| Crystal | Symmetry | Case | Theory | Remark | Result |
|---|---|---|---|---|---|
| Bi2Sr3 | No. 167 | neutral Xe at an interstitial site, 30 atoms per supercell | DFT-LDA | - | calculated gap between the highest occupied and lowest unoccupied levels 0.199 eV |
| In4Se3S | P3m1 | Br substituting for Se (site 3 of 3), 8.33% Br | HSE06 hybrid DFT | - | calculated gap between the highest occupied and lowest unoccupied levels 0.000 eV |
| PdTiSi | No. 62 | substitutional Ga on the Si site, 1 out of 16 | r2SCAN meta-GGA | - | calculated gap between the highest occupied and lowest unoccupied levels 0.000 eV |
| Sn5Ge3Si4 | No. 156 | - | DFT-LDA | - | calculated gap between the highest occupied and lowest unoccupied levels 0.000 eV |
| Al5In2Sb7 | No. 119 | neutral Cu at an interstitial site, 28 atoms per supercell | r²SCAN+D3(BJ) | - | calculated gap between the highest occupied and lowest unoccupied levels 0.000 eV |
| GaIn3As3Sb | No. 1 | - | HSE06 hybrid DFT | - | calculated gap between the highest occupied and lowest unoccupied levels 0.024 eV |
| Cr3GaHfSe8 | R3m | neutral H interstitial, 26-atom cell | DFT (PBEsol) | doubtful: the moment doesn't fit the electron count, so bands are partly filled on this k-mesh | calculated gap between the highest occupied and lowest unoccupied levels 0.000 eV |
| Cu2Sr2SSeF2 | No. 99 | neutral antisite Cu on the Se sublattice, 32 atoms per supercell | HSE06 hybrid DFT | - | calculated gap between the highest occupied and lowest unoccupied levels 0.000 eV; highest spin moment of any atom 0.051 Bohr magnetons |
| SnZnCu2Se4 | No. 121 | - | r²SCAN0 | - | calculated gap between the highest occupied and lowest unoccupied levels 1.465 eV |
| TiLi2F6 | No. 162 | substitutional O on the F site, x_O = 5.56% | HSE06 hybrid DFT | - | calculated gap between the highest occupied and lowest unoccupied levels 3.569 eV; M_tot per cell 1 Bohr magnetons; highest spin moment of any atom 0.838 Bohr magnetons |
| PtSn4S8Se2 | No. 156 | substitutional Bi on the Se site (next to 3 Pt), 1 out of 6 | HSE06+D3(BJ) | - | calculated gap between the highest occupied and lowest unoccupied levels 0.000 eV |
| Zn5S3Te2 | No. 160 | - | DFT-LDA | - | calculated gap between the highest occupied and lowest unoccupied levels 0.054 eV |
| stannite ZnCu2GeTe4 | - | - | DFT (PBEsol) | - | calculated gap between the highest occupied and lowest unoccupied levels 0.000 eV; calculated largest energy gap near the Fermi level 0.281 eV |
| α-PbO2 | No. 60 | substitutional Bi on the Pb site, 1 out of 8 | r²SCAN+rVV10 | - | calculated gap between the highest occupied and lowest unoccupied levels 0.000 eV |
| chalcopyrite InCuSe2 | No. 122 | substitutional Na on the In site, 1 out of 8 | DFT-LDA | - | calculated gap between the highest occupied and lowest unoccupied levels 0.000 eV |
| In8P3As4Sb | No. 160 | neutral vacant P site (site 1 of 3), 48 atoms per supercell | DFT (PBEsol) | - | calculated gap between the highest occupied and lowest unoccupied levels 0.000 eV |
| zircon VLuO4 | - | substitutional Br on the O site, 1 out of 24 | r²SCAN+D3(BJ) | - | calculated gap between the highest occupied and lowest unoccupied levels 0.785 eV |
| Nb7TaP8 | No. 38 | neutral vacant Nb site (site 4 of 5), 32 atoms per supercell | SCAN+rVV10 | - | calculated gap between the highest occupied and lowest unoccupied levels 0.000 eV |
| CdHg7S3Te5 | P1 | - | HSE06 hybrid DFT | - | calculated gap between the highest occupied and lowest unoccupied levels 0.000 eV |
| Ba4SiGe | No. 166 | - | HSE06 hybrid DFT | - | calculated gap between the highest occupied and lowest unoccupied levels 0.339 eV |
| PdZrBa2O6 | No. 225 | substitutional Ta on the Zr site, 1 out of 4 | r2SCAN meta-GGA | - | calculated gap between the highest occupied and lowest unoccupied levels 0.000 eV |
| BiCuSr | No. 194 | substitutional Pd on the Cu site, 1 out of 8 | DFT-LDA | - | calculated gap between the highest occupied and lowest unoccupied levels 0.000 eV |
| Cd10SSe5Te4 | No. 1 | - | PBEsol+D3 | - | calculated gap between the highest occupied and lowest unoccupied levels 0.120 eV |
| Cs4AsI | R-3m | Te substituting for As, 1 in 4 | N12 | - | calculated gap between the highest occupied and lowest unoccupied levels 0.000 eV |